[optB88-vdW] Li3AgCl4 (Pm-3m): electron band mass = 0.33 m0